First-principles data

Crystal & Theory & Energy difference ΔE with respect to the starting configuration [eV] \\
\hline
Si: silicon with 2 Cu and 1 H added, and 1 Si removed, in charge state +1, structure 4e7517 & PBEsol & 0.29 \\